Calculated properties

Q: What does HSE06 hybrid DFT give for InAlPSb (P2221)?
A: The calculated VBM–CBM gap is 1.0 eV.